| compound | functional | result |
|---|---|---|
| SiC(100) (F$\bar{4}$3m) covered by rhombohedral Ga$_3$PO$_7$(11$\bar{2}$0) | r2SCAN+rVV10 | minimum atom–atom distance between film and substrate 1.59 Å |
| cubic CuI(111)B covered by cubic Cu(111), fit 3 | r2SCAN+rVV10 | minimum atom–atom distance between film and substrate 2.47 Å; interface dipole Δ -0.149 eV |
| P4/mmm Sr2Nb5O9(001) on Fm-3m NaBr(100), fit 2 | r2SCAN+rVV10 | minimum atom–atom distance between film and substrate 2.67 Å; interface dipole Δ -0.254 eV |
| Fm-3m Pt(111) on F-43m GaSb(111)A, fit 3 | r2SCAN+rVV10 | minimum atom–atom distance between film and substrate 2.49 Å; interface dipole Δ 1.66 eV |
| cubic BaSe(100) covered by tetragonal Ti$_5$Si$_4$(001) | r2SCAN+rVV10 | minimum atom–atom distance between film and substrate 2.52 Å; interface dipole Δ 1.00 eV |
| cubic LiI(100) covered by cubic Al(100) | r2SCAN+rVV10 | minimum atom–atom distance between film and substrate 3.69 Å; interface dipole Δ 0.411 eV |
| Fm-3m Cu(110) on Fm-3m SrO(100), fit 2 | r2SCAN+rVV10 | minimum atom–atom distance between film and substrate 2.09 Å; interface dipole Δ 3.11 eV |
| hexagonal AlN(11$\bar{2}$0) covered by tetragonal CuAl$_2$(110), fit 2 | r2SCAN+rVV10 | minimum atom–atom distance between film and substrate 1.86 Å; interface dipole Δ 1.14 eV |